Calculated properties

IrRhPt4Al4 (space group C2/m) | DFT-HSE06 | calculated bandgap: 0.00 eV
Ag₂HgSnS₃Se (space group Cm, No. 8), +2% [010] uniaxial strain | PBE0-1/3 | calculated E_g^dir: 1.977 eV
CdHgZn₃Te₅ (space group R3m, No. 160) | DFT-PBEsol (remark: without LO-TO splitting) | top zone-centre optical mode: 192 1/cm
Ca₆S₅Se (space group C2/m, No. 12) | DFT-PBEsol (remark: doubtful) | effective mass of electrons: 0.39 mₑ
ordered W₀.₅Mo₀.₅C (space group P6̄, No. 174) | HSE03 | calculated bandgap: 0.00 eV; vs experiment: W0.5Mo0.5C (hexagonal, P-6m2): band gap 0 eV (a metal, no gap)
K₃NaSe₄O₁₀ (space group Pm, No. 6) | DFT-r2SCAN | wavenumber of the lowest-lying optical phonon at the Brillouin zone centre (negative if imaginary): -85.46 1/cm | orientationally averaged electronic relative permittivity ε_r,∞: 2.877 | n_∞ (orientational average): 1.696
Zr₂CO (space group R3̄m, No. 166), P = 4 GPa | DFT-r2SCAN | electronic density of states near the Fermi level (within about 0.2 eV): 0.277 states/eV per atom | mean Fermi velocity ⟨v_F⟩: 6.794 10⁵ m/s | free-carrier plasma energy averaged over all directions: 5.975 eV | intraband plasma energy for polarisation parallel to the basal plane: 6.843 eV | c-axis Drude plasma frequency: 3.664 eV | ρ_0λ averaged over transport directions: 11.98 10⁻¹⁶ Ω m²
BN (space group Fmm2), +2.25% shear strain between [001] and [100] | DFT (LDA) | wavenumber of the lowest-lying optical phonon at the Brillouin zone centre (negative if imaginary): 760.8 1/cm
Sc₂IrAg (space group Fm3̄m, No. 225) | DFT-PBEsol | E_form: -0.66 eV atom⁻¹
Be2Zn3Se4Te (space group R3m), -3% biaxial strain in the (11-20) plane, other dimensions held | DFT-r2SCAN | wavenumber of the lowest-lying optical phonon at the Brillouin zone centre (negative if imaginary): 39.03 1/cm
IrAl₅ (space group Pmmm, No. 47), biaxially strained by +1.6% in the (010) plane | MGGAC | electronic density of states near the Fermi level (within about 0.2 eV): 0.335 states/eV per atom
AuRhO2 (space group R-3m), on the lattice of AuCoO2 | M05 | calculated E_g^dir: 3.903 eV